Computed values

| crystal | symmetry | case | method | remark | result |
|---|---|---|---|---|---|
| amorphous SiO2 with a methylated surface, used as a model of SiOCH, having 2.8 Si-CH3 and 1.4 OH per square nanometer | - | reaction [CH2O3S]H* + RuO4 → [CH2O3S]ORuO2(OH)* at a full inhibitor layer of methanesulfonic acid (bound by MeSO3H + OH* → CH3SO3* + H2O; 0.7 per nm²), 1.45 nm² cell | optB88-vdW//r2SCAN+rVV10 | not checked against measurements; an unconfirmed saddle; one patch of a glass that a learned potential made; the slab may have a lower form | transition-state energy referenced to the reactants at infinite separation 1.07 eV; activation barrier from the adsorbed state 1.68 eV |
| dissociation of adsorbed NiI2 into adsorbed NiI and I on the Al/Ni-terminated NiAl(110) surface | - | - | harmonic transition-state theory on rev-vdW-DF2 | this method missed its lab check on barriers | log10 of the forward rate constant in s⁻¹ at 200 °C 8.3; log10 of the forward rate constant in s⁻¹ at 300 °C 9.1; log10 of the forward rate constant in s⁻¹ at 400 °C 9.6; log10 of the backward rate constant in site⁻¹ s⁻¹ at 300 °C and unit coverages 11.1 |
| orthorhombic HfZrO4 (HZO) | Cmmm | substitutional Sb on the Zr site, with the pure elements as reservoirs | HSE | a hybrid suits this metal reservoir poorly; not checked against measurements | formation energy for EF in the middle of the band gap 6.57 eV; defect charge state q (EF at midgap) 1 e; defect formation energy at the valence band maximum (q = +1) 3.91 eV; defect formation energy at the valence band maximum (q = -1) 10.95 eV |
| elementary step Si2Cl6* + * → SiCl2SiCl3* + Cl* on NiSi2(111) with Si termination | - | - | rev-vdW-DF2 | not checked against measurements | ΔE_rxn (species adsorbed separately) -1.06 eV |
| surface-hydroxylated (0001) α-Al2O3 (areal density of bridging OH = 15.3 nm⁻²) | - | C atom (in C9H17N2Zr; bonded to 3 H and N; one of 4 alike) of the adsorbed product of the step O-H* + ZrCp(NMe2)3 → O-Zr(C5H5)(NMe2)2* + HNMe2, coverage 0.73 per nm² | r2SCAN on r2SCAN+rVV10 geometries | the product may have lower forms | Q_Bader of C (ground state) 0.39 e; net Bader charge of the core-ionized carbon atom, core-hole charge included -0.74 e; extra electrons in the adsorbate's Bader volumes with the core hole relative to the ground state (overestimate of charge transfer) 0.11; spread of initial-state C 1s binding-energy shifts over like sites (maximum minus minimum) 0.27 eV |
| cubic Al3Sc (scandium trialuminide) | Pm-3m | freestanding 3.07 nm thick membrane with (111) surface orientation, made, 13 atomic layers, with 3.5 H atoms/nm² adsorbed in an ordered layer on the top face | r²SCAN | - | optimized spacing between layers 1 and 2, counted from the top surface 2.414 Å; optimized spacing between layers 2 and 3, counted from the top surface 2.387 Å; optimized spacing between layers 3 and 4, counted from the top surface 2.362 Å |
| C–H bond cleavage in chemisorbed CH, leaving C and H adatoms on Ir(211) | - | - | r2SCAN+rVV10//rev-vdW-DF2 | not checked against measurements | ΔE_rxn (species adsorbed separately) -0.08 eV |
| monoclinic hafnium oxide | P21/c | H interstitial, in the lowest form on its migration path | HSE | a rival form or path lies close; not checked against measurements | lowest eigenvalue of the elastic dipole tensor in charge state +1, with the Fermi level at the VBM (positive for lattice expansion) -1.6 eV; middle of the three eigenvalues of the elastic dipole P, charge state q = +1, Fermi level pinned at the VBM, P > 0 for expansion 1.4 eV; largest principal value of the elastic dipole tensor in charge state +1 with the Fermi level at the VBM (positive for lattice expansion) 5.5 eV |